Simulation summary

zinc blende gallium arsenide [F-43m, #216], vacancy-Si pair (VGa–SiAs), charge -2, C3v symmetry, local vibrational mode: the only one, 2-fold degenerate
functional: DFT-r2SCAN
remark: a nearby empty level may soften the modes too much
²⁸Si→³⁰Si isotope shift of the harmonic frequency for the defect's Si atom: -9.8 cm^-1

hafnium silicate (HfSiO4) [I41/amd, #141], vacancy-N pair (VO–NO), most stable configuration of each charge state
functional: DD-r2SCAN
remark: the supercell may bias an open shell's anisotropy; not checked against measurements
minimum principal component of the elastic dipole tensor, charge state +2, Fermi level at the valence band maximum (positive for expansion): -4.2 eV
intermediate principal value of the elastic dipole tensor (positive = expansive) for charge state +2, Fermi level at the VBM: 4.3 eV
P_max(q = +2, E_F = E_VBM), largest eigenvalue of the elastic dipole tensor (positive = expansion): 19.9 eV

amorphous phase of In-Ga-Zn-O with 2:1:2 cation stoichiometry, O atom (bonded to 1 In and 2 Zn; 2.72 Å from the defect) at interstitial H (charge -1; as a hydroxyl; nearest metals Zn at 2.6 Å, Zn at 2.7 Å, In at 2.7 Å, Ga at 3.0 Å and Zn at 3.2 Å)
functional: DFT-r2SCAN
remark: such values missed their lab check; a learned potential made the glass; it may ionize in a larger cell; metals trap two of the electrons, and in HSE06 such forms are almost never as stable as charge +1; includes a lasting rearrangement of the glass
oxygen-17 quadrupolar coupling C_Q: 5.86 MHz
electric-field-gradient (EFG) asymmetry η: 0.41

a-GaZnO (Ga:Zn = 1:5), Zn atom (bonded to 4 O at 1.94 to 2.03 Å) (the higher in coupling of 2 such), defect-free, melt-quenched sample 7
functional: LAK on r2SCAN geometries
remark: such values missed their lab check; a learned potential made the glass
⁶⁷Zn quadrupole coupling C_Q (eQV_zz/h): 22.8 MHz

CuInP2S6-type monolayer of CuGaP2Se6 in its polar form, polar state with its dipole up, applied field given as D/ε0, vertical, positive upward, ions clamped
functional: HSE06 on r2SCAN+rVV10 geometries
remark: not checked against measurements
computed energy band gap for an external field strength of -2 V/nm: 1.858 eV
computed energy band gap for an external field strength of 0 V/nm: 1.885 eV
computed energy band gap for an external field strength of 2 V/nm: 1.876 eV

reaction Si2Cl6* → 2 SiCl3* on Si-terminated PtSi(011) (axes b < a < c) precovered with 17.7 Pt per nm², supercell area of 1.58 nm²
functional: r2SCAN+rVV10//rev-vdW-DF2
remark: the same calculation in rev-vdW-DF2 missed its lab check on clean surfaces' barriers; a lower path, on which other bonds change too, may exist; only an estimate, as no saddle converged
barrier height from the adsorbed reactant to the transition state: 0.67 eV
transition-state energy relative to the gas-phase reactant: -0.36 eV

α-cristobalite SiO2(101) with 4.9 single silanols per nm², band of the O-H stretch of weakly hydrogen-bonded OH bonded to Si (one mode per cell) at the reacting site before the step O-Ru(EtCp)* + N2H4 → O-Ru(NHNH2)* + EtCpH (earlier: Ru(EtCp)(dmpd) binds at O-H and loses dmpd as Hdmpd; dmpd = 2,4-dimethylpentadienyl), 1.6 nm² cell
functional: r2SCAN+rVV10
remark: not checked against measurements
I_IR per cell (E ⊥ surface): 10 km/mol

Co substituting for Si at the (113) twin boundary in C54 TiSi2, 2.79 solute atoms per nm², with a the shortest axis and c the longest
functional: PBEsol + Landauer transport
remark: the same calculation in r2SCAN missed its lab check on pure metals' clean boundaries; the solute changed the boundary's structure; may not be converged
ΔRA relative to the clean boundary: -0.010 fΩ m²
area-normalized resistance: 1.65 fΩ m²
1 − T̄ (T̄ = mean electron transmission probability): 49.7 %
G/A (Landauer): 0.3020 ×10¹⁵ S/m²

loss of one F atom from adsorbed CH3F to the Hf/N-terminated HfN(100) surface, leaving CH3* and F*
functional: rev-vdW-DF2
remark: a structure isn't fully relaxed
d_TS(C-F), breaking bond: 1.75 Å
absolute value of the transition-state imaginary frequency, frozen slab: 457 cm^-1
q_ads(TS), net Bader charge: -0.40 e
zero-point energy contribution to the forward activation barrier: -0.11 eV

clean Ge(100)-p(2×2) with buckled dimers, C atom (bonded to H and 2 C) of intact adsorbed pyrrole, coverage 0.78 × 10¹⁴ cm⁻²
functional: r2SCAN ΔSCF on r2SCAN+rVV10 geometries
remark: not checked against measurements; less sure, as electrons probably drifted into a level that the hole pulls down
core-level C 1s binding-energy shift (relative to C bonded to H and 2 C in gaseous pyrrole): -0.33 eV
final-state (screening) part of the C 1s shift (relative to C bonded to H and 2 C in gaseous pyrrole): -2.13 eV

thermal ALD of Ti5Si3 on Si/Ti-terminated Ti5Si3(0001) from Ti(N(CH3)2)4, then SiH2Cl2, doses: 10 Pa for 2 s then 100 Pa for 10 s, with 5 s purges
functional: a mean-field microkinetic model on optB88-vdW//rev-vdW-DF2 (worse than guessing on published processes)
remark: this model missed its lab check; the model has no sink for the precursor's carbon, so any that stays limits growth; some by-products' volatility is assumed; no growth of Ti5Si3, with solid TiCl3 favoured; that may be false, as this functional puts deposition too far uphill
net growth per cycle of silicon at a deposition temperature of 100 °C: 0.00 atoms/nm²
net growth per cycle of titanium at a deposition temperature of 100 °C: 0.00 atoms/nm²

amorphous phase of In-Ga-Zn-O with 3:2:1 cation stoichiometry, In atom (bonded to 5 O; 2.74 Å from the defect) at interstitial H (charge -1; as a hydroxyl; nearest metals Zn at 2.4 Å, Zn at 2.6 Å, Ga at 2.7 Å, In at 2.7 Å and In at 3.0 Å)
functional: DFT-r2SCAN
remark: not checked against measurements; a learned potential made the glass; metals trap two of the electrons, and in HSE06 such forms are almost never as stable as charge +1; includes a lasting rearrangement of the glass; without the cell's charged background, about 0.2 eV higher per unit of positive charge; with the core hole its sign may differ
initial-state In 1s core-level shift (CLS) from the mean In binding energy in the defect-free film: 0.01 eV
initial-state ΔBE(In 1s) vs. the same atom without the defect: -0.27 eV

P vacancy with added O near the interface of Al2O3 on In-terminated InP(001), interface 1 (cation-terminated upper (001) face of InP under Al2O3), 2.0 Å into InP
functional: DFT-HSE06
remark: one site in one model; includes a wider rearrangement of the stack; not checked against measurements
energy released on binding a free O atom, with the defect in charge state +1 both before and after: 5.32 eV
energy released on binding a free O atom, with the defect in charge state 0 both before and after: 5.20 eV
energy released on binding a free O atom, with the defect in charge state -1 both before and after: 5.67 eV
E_bind(O) (relative to the isolated atom, ε_F at the VBM of InP, positive if exothermic): 5.32 eV
energy gain on capture of a neutral O atom from vacuum (Fermi level at the centre of the InP gap, positive if exothermic): 5.32 eV
energy gain on capture of a neutral O atom from vacuum (Fermi level at the InP conduction-band minimum, positive if exothermic): 5.67 eV

boron nitride (BN) [F-43m, #216], S-O pair (SN–ON), charge +1, spin 1/2, about Cs symmetry, nucleus: B with 2 N at 1.47 Å and 1 S at 1.70 Å, with the most spin
functional: r2SCAN on HSE06 geometries
remark: this charge is never the stable one; in a test radical the isotropic part was over 25% off the all-electron value
isotropic ¹¹B hyperfine coupling constant: 98.7 MHz
¹¹B anisotropic hyperfine constant b (A∥ = a + 2b): 39.8 MHz

interstitial H near the interface of Si2N2O on Si(001), 4.5 Å into the amorphous Si2N2O from interface 2, bonded to 1 N at charge +1, bonded to 1 N at charge -1
functional: DFT-r2SCAN
remark: one site in one model; its rebonding leaves an atom further out short of a bond; the H stays a proton, with its electrons on the stack's own atoms; its depth differs with its charge; the same calculation in HSE06 missed its lab check
spacing of the (q/q−1) and (q+1/q) charge transition levels, U_eff = ε(q/q−1) − ε(q+1/q), at q = 0: -4.44 eV

a-InZnO (In:Zn = 1:2), nearest metal to an H on metal at an O vacancy holding two H (charge 0)
functional: LAK on r2SCAN geometries
remark: such values missed their lab check; a learned potential made the glass; some sites include a lasting rearrangement of the glass
site-averaged magnitude of the ⁶⁷Zn NMR quadrupolar coupling C_Q (13 such Zn sites): 18.3 MHz
13-site minimum of the magnitude of C_Q = eQV_zz/h for Zn-67 where the atom in question is Zn: 8.5 MHz
maximum magnitude of the ⁶⁷Zn quadrupolar coupling constant C_Q over 13 sites where that atom is Zn: 29.7 MHz
SD (1σ) of abs(C_Q) for ⁶⁷Zn over 13 Zn sites: 5.7 MHz
mean abs(C_Q) of ⁶⁷Zn over 9 sites coordinated by 3 O and 1 H: 18.9 MHz
mean abs(C_Q) of ⁶⁷Zn over 3 sites coordinated by 4 O and 1 H: 17.1 MHz

reaction MoF5* + SiI3* → MoF4* + SiFI3* on tetragonal MoSi2(110) with a mixed Mo/Si termination
functional: optB88-vdW//rev-vdW-DF2
remark: the same calculation in rev-vdW-DF2 missed its lab check; only an estimate, as no saddle converged; further bonds break past the saddle
E_act vs. separately adsorbed reactants: 0.79 eV

gas-phase dissociative ionization e⁻ + AlMe3(thf) → AlMe2(thf) + CH3⁺ + 2 e⁻, thf: tetrahydrofuran
functional: CCSD(T)//ωB97X-D3(BJ)
remark: not checked against measurements
thermochemical onset at 0 K: 13.48 eV

clean (10-10) facet of wurtzite-structure ZnO, etch step (*Br)2(*O)2(*OH)Zn → the surface without it + ZnBr2(g) (ZnBr2 leaving; once the site has reacted with 2 HBr), 1.34 nm² supercell
functional: ωB97M-V//r2SCAN+rVV10
remark: not checked against measurements; it's only for a move to another site
ΔE_rxn (to adsorbed products): 0.16 eV

clean GaN (10-10), reaction NH3(g) → NH2* + H* (dissociative adsorption; NH2 goes to the B atom and H to the N atom) at two bonded surface atoms (bare B and bare N), 1.32 nm² supercell
functional: transition-state theory on rev-vdW-DF2//r2SCAN+rVV10
remark: r2SCAN+rVV10 missed its lab check on barriers; a higher saddle may lie on the way
log10 of the reaction rate per free site in s⁻¹ from the gas at 1 Torr and 700 °C: 1.8
log10 of the reaction rate per free site in s⁻¹ from the gas at 1 Torr and 900 °C: 2.0
log10 of the reaction rate per free site in s⁻¹ from the gas at 1 Torr and 1100 °C: 2.1

amorphous In-Ga-Zn oxide (In:Ga:Zn = 2:1:1), In atom (bonded to 5 O; 2.15 Å from the defect) at an O vacancy with one H 3.7 Å away (charge -1; as H on metal; the missing O was bonded to 1 In, 1 Ga and 1 Zn; the metals nearest to the vacant site are In at 2.2 Å, In at 2.6 Å, Ga at 3.3 Å, Zn at 3.6 Å and Ga at 3.8 Å)
functional: HSE06 on r2SCAN geometries
remark: such values missed their lab check, which had only other elements; a learned potential made the glass; it may ionize in a larger cell; metals trap two of the electrons, and in HSE06 such forms are almost never as stable as charge +1; includes a lasting rearrangement of the glass
¹¹⁵In quadrupolar coupling constant C_Q: 321 MHz

4H-silicon carbide, Ti-F pair (TiSi–FC), 4H polytype, charge 0, spin 1/2, on the hexagonal site of Si and the quasi-cubic site of C, about Cs symmetry, nucleus: Si with 3 C at 1.86 to 1.93 Å, 2.88 Å from the atom with the most spin, mean of 2 alike
functional: DD-PBE0 on HSE06 geometries
Voronoi spin population of the atom: 0.096 electrons

polar orthorhombic Pca2₁ HfO2 with La on an Hf site paired with a vacant O site at the 180° domain wall on (100), tetragonal sense reversed at the wall, polar layers in step, q = +1, defect at (0, 0, 0) and (-0.25, -0.25, 0.25) of the non-polar parent cell, 3-fold O, 51 Å²/defect of wall
functional: r2SCAN on r2SCAN+rVV10 geometries
remark: not checked against measurements; uncorrected for its images' field, which can attract the wall
absolute difference in defect energy between the two domains: 0.002 eV

Ta4N5 [I4/m, #87], nickel impurity atoms dissolved, Δμ_i ≤ 0 and vacancy E_f ≥ 0 as the only bounds on the rich limits, no limits from other compounds
functional: DFT-r2SCAN
remark: not checked against measurements
Q_int (equilibrium, Ta-rich, from the most stable site): 6.03 eV
Q_int (equilibrium, N-rich, from the most stable site): 5.96 eV

Si2N2O (amorphous), reaction Si-O + CH3OH → Si-OCH3 + H-O of one molecule with one Si-O bond, one bond chosen for a low TS, 1.63 Å long, coordination 3 O + 1 N at the attacked Si and 2 Si at the leaving O, angle at that O 122°
functional: transition-state theory on r2SCAN+rVV10
remark: not checked against measurements; a learned potential made the glass; the attacked bond doesn't fully break; no tunnelling or back reaction
log10 prefactor (s⁻¹, incl. ZPE term, 25 °C): 15.2
common logarithm of the rate constant in s⁻¹ at T = 400 °C, given a molecule neighboring the bond: 9.7
lg r at 400 °C (reaction frequency r per bond in s⁻¹, gas uptake equilibrated at 1 bar): 4.4
log10 prefactor (s⁻¹, incl. ZPE term, 400 °C): 14.1
common logarithm of the rate constant in s⁻¹ at T = 900 °C, given a molecule neighboring the bond: 11.3
lg r at 900 °C (reaction frequency r per bond in s⁻¹, gas uptake equilibrated at 1 bar): 4.2

hexagonal gallium nitride, Zn-Cd pair (ZnGa–CdGa), net magnetization 1 μB (q = -1), 0 μB (q = -2), metastable geometry for q = -2
functional: DFT-r2SCAN
remark: the pair isn't bound at some charges; such barriers missed their lab check, and real ones can be far lower
classical barrier for electron capture at charge state -1 (configuration-coordinate diagram): 0.76 eV
Marcus electron-capture barrier, q = -1: 1.10 eV
activation barrier for capture of a hole at charge -2, Marcus model: 0.37 eV

amorphous InGaZnO4, O atom (bonded to 1 In, 2 Ga and 1 Zn; 3.01 Å from the defect) at an O vacancy with one H 2.7 Å away (charge -1; as H on metal; the missing O was bonded to 1 In and 3 Zn; the metals nearest to the vacant site are In at 1.4 Å, Zn at 2.2 Å, Zn at 2.4 Å, Zn at 3.0 Å and In at 3.2 Å)
functional: DFT-r2SCAN
remark: not checked against measurements; a learned potential made the glass; metals trap two of the electrons, and in HSE06 such forms are almost never as stable as charge +1; includes a lasting rearrangement of the glass; without the cell's charged background, about 0.2 eV higher per unit of positive charge; with the core hole its sign may differ
initial-state O 1s core-level shift (CLS) from the mean O binding energy in the defect-free film: 0.32 eV
initial-state ΔBE(O 1s) vs. the same atom without the defect: -0.15 eV

bare Au(111) substrate, ordered monolayer of the carboxylic acid C3H6O2 (R-COOH → RCOO* + ½ H2, R = ethyl)
functional: rev-vdW-DF2
remark: this kind of calculation missed its lab check; without the herringbone reconstruction
surface density that minimises the energy per adsorbed molecule (3.92, 4.58 and 5.49 compared): 4.58 molecules/nm²

cubic lanthanum oxide, W-on-La substitution (WLa), at the 24d position, 6 × O at ⟨d⟩ = 2.45 Å
functional: DFT-r2SCAN
remark: may be far off, from a poor partition
QTAIM charge of the W atom with the defect in the +3 charge state: 3.10 e
QTAIM charge of the W atom with the defect in the +2 charge state: 2.74 e
QTAIM charge of the W atom with the defect in the +1 charge state: 2.13 e
QTAIM charge of the W atom with the defect in the 0 charge state: 1.75 e
QTAIM charge of the W atom with the defect in the -1 charge state: 1.36 e

5-fold site of α-AlF3(01-12), reaction Al(DME)* + 3 F* → Al vacancy + AlF3(DME)(g) (DME = 1,2-dimethoxyethane) at a top Al atom (originally bonded to 5 F), 1.92 nm² supercell
functional: rev-vdW-DF2//r2SCAN+rVV10
remark: not checked against measurements
energy cost of releasing the etch product from the surface into the gas phase: 5.53 eV

the reaction CH3N(CH3)CH2CH2* → CH3N(CH3)CHCH2* + H* on Al-terminated Ni2Al3(10-11)
functional: RPBE//rev-vdW-DF2
remark: not checked against measurements
energy of reaction with all species adsorbed separately: 0.02 eV

atomic I overlayer on θ-CuAl2(101), Al/Cu-terminated, supercell area of 1.41 nm²
functional: RPBE//rev-vdW-DF2
remark: not checked against measurements
mean energy of formation per adsorbate from I2(g) at 0.7 per nm²: -1.40 eV
mean energy of formation per adsorbate from I2(g) at 2.1 per nm²: -1.40 eV
mean energy of formation per adsorbate from I2(g) at 3.6 per nm²: -1.39 eV
mean energy of formation per adsorbate from I2(g) at 4.3 per nm²: -1.38 eV
mean energy of formation per adsorbate from I2(g) at 5.0 per nm²: -1.25 eV
mean energy of formation per adsorbate from I2(g) at 6.4 per nm²: -1.10 eV